DFT results

Ca, (110) thin film, about 14 Å thick, with Ba for the outermost Ca by AM05 => vacuum work function 2.25 eV
MoWO6 (P4mm), neutral Mo monovacancy (V_Mo), 32-atom cell by PBE => max. displacement of host atoms 1.714 Å
Si3C (R3m) by LDA => density of states N(E) averaged over approximately EF ± 0.2 eV 0.222 states/eV per atom, Fermi-surface average of vF 7.999 10⁵ m/s
ScNbSi4(010) surface (Amm2), 3.6 Å film by PBE => vacuum work function 4.32 eV
Ga2TeSe, 2D sheet, under +0.5% of biaxial strain in its plane by PBE (remark: doubtful) => E_vac − E_CBM 4.42 eV
β-Si3N4(0001) surface, 4.4 Å film by PBE+D3 => calculated band-gap energy 1.31 eV; vs experimental value: bulk Si3N4 (amorphous): band gap 4.8 eV (photoelectron spectroscopy)
NbV(010) surface (Cmmm), 18.6 Å film by PBE => specific surface energy 2.08 J m-2
zinc-blende SiGe (F-43m) by HSE06 => calculated band-gap energy 1.13 eV; vs experimental value: Si0.5Ge0.5 (alloy, amorphous): optical gap 1.45 eV (film, hydrogenated a-Si,Ge:H, about 50 at.% Ge, glow discharge, Tauc plot)